Simulation summary

| formula | symmetry | case | functional | remark | result |
|---|---|---|---|---|---|
| electron-impact fragmentation of CHFBr2 gas into the cation CHBr2⁺ and the atomic anion F⁻ | - | - | CCSD(T)//ωB97X-D3(BJ) | not checked against measurements | minimum energy thermochemically required for the reaction at 0 K 9.30 eV |
| bcc Mo(110) / 7.2 C atoms per nm² / hcp Ru(0001) junction | - | listed from the bottom up, matched at 14:15 surface cells, strained by up to 1.4%, each crystal's close-packed rows turned from the last one's by 11° | RPBE | the same calculation in r2SCAN missed its lab check; an idealized interface; the parted faces rebuild; a lower structure may exist | work of separation along the weakest cleavage plane 3.82 J/m^2 |
| the reaction IrF6(g) + 3 HCOOH(g) → Ir(s) + 3 CO2(g) + 6 HF(g) | - | - | optB88-vdW//rev-vdW-DF2 | this method missed its lab check, putting depositions too far uphill | electronic energy change of the reaction, ΔE -5.69 eV; reaction Gibbs energy at 200 °C with all gaseous species at partial pressures of 1 bar -9.04 eV; reaction Gibbs energy at 300 °C with all gaseous species at partial pressures of 1 bar -9.69 eV; reaction Gibbs energy at 400 °C with all gaseous species at partial pressures of 1 bar -10.35 eV |
| amorphous InGaZnO4 of low density (5.24 g/cm³) | - | O atom (bonded to 3 In and 1 Ga; 2.88 Å from the defect) at interstitial H (charge -1; as a hydroxyl; nearest metals Ga at 2.5 Å, In at 2.6 Å, In at 2.9 Å, Ga at 2.9 Å and In at 3.0 Å) | HSE06 on r²SCAN geometries | such values missed their lab check; a learned potential made the glass; metals trap two of the electrons, and in HSE06 such forms are almost never as stable as charge +1; includes a lasting rearrangement of the glass; the sign means little, as η is near 1 | ¹⁷O quadrupole coupling C_Q (eQV_zz/h) -2.36 MHz |
| Al(CH3)3 adsorbed on the bare TiN(100) surface | - | coverage 0.86 per nm², intact | r²SCAN+rVV10 | - | shortest C_ads–Ti_surf bond distance 2.61 Å; shortest Al_ads–N_surf bond distance 1.94 Å; largest change in Al-C bond length on adsorption 0.063 Å |
| TiCl2(a) → TiCl(a) + Cl(a) on the Al-terminated (110) face of Al3Ti | - | - | harmonic transition-state theory on r²SCAN+rVV10//rev-vdW-DF2 | the same calculation in rev-vdW-DF2 missed its lab check on barriers | log₁₀ of the forward rate constant kf (s⁻¹) at 200 °C 4.5; log₁₀ of the forward rate constant kf (s⁻¹) at 300 °C 6.0; log₁₀ of the forward rate constant kf (s⁻¹) at 400 °C 7.0; log10 of the reverse reaction rate per site in s⁻¹ at unit coverages and 300 °C 10.7 |
| CH3NC(CH3)NCH2* -> CH2NC(CH3)NCH2* + H* on δ-Ni2Si(100) with Ni termination, in the b < a < c setting | - | - | RPBE//rev-vdW-DF2 | not checked against measurements | reaction energy at infinite separation of the adsorbed species 0.89 eV |
| amorphous Si3N4 surface with 4.3 NH2 nm⁻² and 4.3 NH nm⁻² | - | reaction [C6H5S]* + MoCl5 → Cl* + [C6H5S]MoCl4 at a full inhibitor layer of benzenethiol (bound by PhSH + NH2* → C6H5S* + NH3; 3.4 per nm²), 1.16 nm² cell | r²SCAN+rVV10 | not checked against measurements; from a constrained structure, not a true saddle; its edge-sharing tetrahedra may be unusually reactive; one patch of a glass that a learned potential made; the slab has a lower form | ΔE‡ relative to the separated reactants 0.79 eV; activation energy from the adsorbed state 1.38 eV |
| ScAl | Pm-3m, #221 | Al-on-Sc antisite defect (Al_Sc) | RPBE + dilute-defect thermodynamics | not checked against measurements | effective energy of formation of the defect at low temperature, stoichiometric crystal 1.12 eV |
| formation of [VO2Cl2]⁻ from [VOCl2(OH)(H2O)2] in aqueous solution with release of 2 H2O and one H⁺ | - | - | DLPNO-CCSD(T)/CBS//B3LYP-D4 plus ωB97M-V/SMD solvation with no outer waters and a literature proton hydration energy | the same calculation in ωB97M-V/SMD missed its lab check; the method's mean absolute error on like measurements is 4.4 log units; a large T1 diagnostic | acid ionization constant (pK_a) at 25 °C -10.8 |
| amorphous SiO2 with one OH group to six Si (modelled as Si36O75H6) | - | one H2 molecule, at one cell's lowest site, centred 3.14 Å from the nearest atom of the undisturbed glass, closest contact H to O 2.93 Å | rev-vdW-DF2 on r²SCAN+rVV10 geometries | not checked against measurements; the glass is a bond-switching model | gas insertion energy E_ins (w.r.t. the free gas, negative for binding) -0.14 eV |
| PdTeI | P42/mmc, #131 | r2SCAN structure | r²SCAN + spin-orbit coupling + Boltzmann transport with a constant mean free path | not checked against measurements; without dispersion, so weakly bound layers or chains may lie too far apart | transverse orbital magnetoresistance Δρ/ρ at Bλ = 100 T nm (averaged over three axes) 0.71 %; transverse orbital magnetoresistance Δρ/ρ at Bλ = 1000 T nm (averaged over three axes) 36 %; ordinary (orbital) longitudinal magnetoresistance averaged over three axes at a field–mean-free-path product of 100 T nm 0.43 %; ordinary (orbital) longitudinal magnetoresistance averaged over three axes at a field–mean-free-path product of 1000 T nm 11 % |
| cerium-doped ZrO2 in the polar Pca2_1 phase, Ce on 6.25% of cation sites | - | stress-free, one quasi-random Zr30Ce2O64 cell, uniform polarization reversal with the polar and spacer layers swapping roles | HSE06 on r²SCAN+rVV10 geometries | - | theoretical bandgap (at the transition state) 4.14 eV |
| V_O at the 180° (010) domain wall in orthorhombic Pca2_1 ZrO2 | - | with the tetragonal pattern reversed and the polar layers in register, which is locally Pbca, charge +2, defect at (0.25, 0.25, 0.25) of the non-polar parent's cell, 4-fold O site, one defect per 54 Å² of wall | PBEsol on r²SCAN+rVV10 geometries | not checked against measurements; uncorrected for its images' field, which can attract the wall | binding energy of the defect to the domain wall, positive for attraction -0.001 eV; unsigned energy difference of the defect between the two domains 0.001 eV |
| *CHCHCHCHC + *O → *CCHCHCHC + *OH on Ru(0001) | - | - | rev-vdW-DF2 | this method missed its lab check | activation energy relative to the separately adsorbed reactants 1.41 eV |
| a-HfO2 with a surface OH coverage of 6.7 per nm² | - | reaction O-[C4H12NSi]* + Hf(MeCp)2Me2 → O-Hf(MeCp)2Me* + [C4H12NSi]Me (Hf(MeCp)2Me2 = dimethylbis(methylcyclopentadienyl)hafnium) at a full inhibitor layer of bis(dimethylamino)dimethylsilane (bound by SiMe2(NMe2)2 + H* → SiC4H12N* + C2H7N; 1.7 per nm²), 1.19 nm² cell, gas at 10 Pa | transition-state theory on optB88-vdW//r²SCAN+rVV10 | not checked against measurements; crowded by its periodic images; from a constrained structure, not a true saddle; one patch of a glass that a learned potential made; other bonds change too; with estimated vibrations | log10 k_fwd (k_fwd in s⁻¹, adsorbed reactant) at 250 °C -24.5 |
| ZB GaAs | - | Mo dopant on a Ga site (Mo_Ga), charge -1, no free-carrier scattering, 1e20 defects/cm³ | HSE06 (partly with r²SCAN force constants) + T-matrix and Boltzmann transport | the same calculation in r2SCAN missed its lab check on dopants that give free carriers; the defect's scattering is probably a little low; the change in the bonds probably reaches beyond the atoms calculated; from a small supercell, whose images affect the defect strongly | kL (T = 200 K) 57.3 W/m-K; kL (T = 400 K) 28.6 W/m-K; kL (T = 600 K) 18.7 W/m-K |
| amorphous In-Ga-Zn oxide (In:Ga:Zn = 2:3:1) | - | 36 Ga atoms, defect-free, quenched sample 1 | HSE06 on r²SCAN geometries | such values missed their lab check; a learned potential made the glass | average absolute nuclear quadrupole coupling constant C_Q of ⁷¹Ga across all sites 16.7 MHz; magnitude of the ⁷¹Ga quadrupole coupling constant C_Q averaged over the 27 atoms with 4 O nearest neighbors 17.0 MHz; magnitude of the ⁷¹Ga quadrupole coupling constant C_Q averaged over the 9 atoms with 5 O nearest neighbors 15.9 MHz |
| gas-phase reaction SiCl3(CH2CH2CH3) + Si(O)(OSiH3)3 → SiCl3(CHCH2CH3) + Si(OH)(OSiH3)3 | - | second reactant: a molecular model of a non-bridging oxygen, which is an Si-O radical; surface modeled: silica | ωB97M-V//ωB97X-D3(BJ) | not checked against measurements | 298 K reaction enthalpy -97.6 kJ/mol; Gibbs free energy of reaction at 100 °C and 1 bar -101.3 kJ/mol; Gibbs free energy of reaction at 200 °C and 1 bar -102.8 kJ/mol; Gibbs free energy of reaction at 300 °C and 1 bar -104.5 kJ/mol; Gibbs free energy of reaction at 400 °C and 1 bar -106.3 kJ/mol |
| gaseous MoF5 | - | - | PBE0-D3(BJ) | - | μ 0.72 D; HOMO energy level -8.03 eV; theoretical HOMO–LUMO gap 3.21 eV; E_ZPVE 29.0 kJ/mol; S⦵(298 K) 363 J/(mol K); harmonic frequency of the mode with the highest IR intensity 703 1/cm |
| α-cristobalite SiO2(101) slab bearing 4.9 single silanols (≡Si-OH) per square nanometer of surface | - | band of the Mo-O stretch of OH bonded to Mo (one mode per cell) at the reacting site after the step O-MoCl4* + H2O + H2O → O-MoCl3(OH)* + HCl + H2O (earlier: MoCl5 binds at O-H and loses Cl as HCl), 1.6 nm² cell | DFT-PBEsol | such values missed their lab check in r2SCAN+rVV10; the product may have lower forms | harmonic normal-mode frequency 693 1/cm |
| an isolated pair of neutral O and Ba atoms | - | lowest electronic state found, head-on collision, by centre-of-mass energy | scalar-relativistic ωB97M-V | not checked against measurements | apsis of the collision at 1000 eV 0.477 Å; apsis of the collision at 3000 eV 0.3118 Å |
| Mo | Im-3m, #229 | N interstitial (N_i), most stable site, N next to 6 Mo, N taken from N2 gas | RPBE on rescaled r²SCAN geometries | the same calculation in r2SCAN missed its lab check on heats of solution | solution energy E_sol excluding zero-point energy 0.95 eV; impurity solution energy after r2SCAN zero-point correction 0.97 eV |
| gas-phase reaction GaH2(vinyl) → GaH3 + C2H2 | - | - | PBE0-D3(BJ) | - | transition-state imaginary wavenumber (magnitude) 789 1/cm; r‡(C···H), breaking 1.805 Å; r‡(Ga···C), breaking 2.153 Å; TS Ga-H bond distance (bond being made) 1.636 Å |